InBi(110) (space group F4̄3m, #216) (9.5 Å film) was studied in PBEsol, where its electron affinity equals 3.93 eV.